Simulation summary

formula; symmetry; case; theory; remark; result
Sc3Se; Pnma; lanthanum dopant on a scandium site (14-fold site), 1 in 24; r2SCAN+SOC; doubtful: it includes the strain energy of another functional's geometry; substitutional energy 0.44 eV
MnS2 (manganese disulphide); -; 2D sheet; r2SCAN; -; conduction band minimum below the vacuum level 5.40 eV
Sc3NiZn2(101) slab; P4/mmm; 12.3 Å film; r2SCAN; -; "average nearest-neighbor distance 2.705 Å; height difference between the highest and lowest nuclei in the film 11.28 Å; separation of the closest pair of atoms 2.475 Å"
CaSn2S4; Ama2; neutral sulfur monovacancy (3-fold site), 28-atom cell, from the pure elements; r2SCAN; -; formation energy 1.24 eV
GaAl3N2As2; P1; -; r2SCAN; -; density of states N(E) averaged over approximately E_F ± 0.4 eV 0.041 states/eV per atom
Mg3Cd3Zn2O8; Amm2; neutral magnesium antisite on the cadmium site (site 2 of 2), 32-atom cell; SCAN; -; "calculated max. energy gap near E_F 1.151 eV; calculated energy gap between occupied and unoccupied states 1.151 eV"
Rb2GeClBr3; Immm; -; r2SCAN; -; calculated E_g 1.37 eV
LaAu2GaSn; P4/nmm; (100) surface, 9.1 Å film; optB88-vdW; -; work function 3.97 eV
Fe3Co2Pd4Ni3; Pmm2; neutral palladium monovacancy (site 2 of 4), 48-atom cell; r2SCAN+rVV10; -; "density of states N(E) averaged over approximately E_F ± 0.4 eV 0.598 states/eV per atom; spin polarization P close to the Fermi level -53.59 %; total magnetization of the cell 66.84 μ_B; maximum local spin moment 3.400 μ_B"
Ba3NbCr2O9; P-3m1; neutral Nb-on-Cr antisite, 30-atom cell; r2SCAN; -; "density of states N(E) averaged over approximately E_F ± 0.4 eV 0.005 states/eV per atom; total magnetization of the cell 3 μ_B; maximum local spin moment 2.460 μ_B"
Nb2Ru3Al(110) slab; P4/mmm; 8.7 Å film; BEEF-vdW; doubtful; density of states N(E) averaged over approximately E_F ± 0.2 eV 0.531 states/eV per atom
Sr2CeIrO6(010) slab; P21/c; 11.7 Å film; r2SCAN; -; "density of states N(E) averaged over approximately E_F ± 0.2 eV 0.214 states/eV per atom; spin polarization P close to the Fermi level -88.41 %; maximum local spin moment 0.448 μ_B"
Ba2Ru7O18; P-1; Ge substituting for O (site 3 of 9), 1 in 18; r2SCAN; -; substitutional energy 2.55 eV
Rh4InSn6(001) slab; I-42m; 9.7 Å film; r2SCAN; -; E_surf 0.95 J/m^2
monoclinic lanthanum orthotantalate; P21/c; -; GW (G0W0 from r2SCAN); -; "calculated max. energy gap near E_F 5.246 eV; calculated energy gap between occupied and unoccupied states 5.246 eV"
Ti2N (dititanium nitride); P-31m; (10-11) facet, 12.9 Å film; r2SCAN+D3(BJ); -; calculated E_g 0.00 eV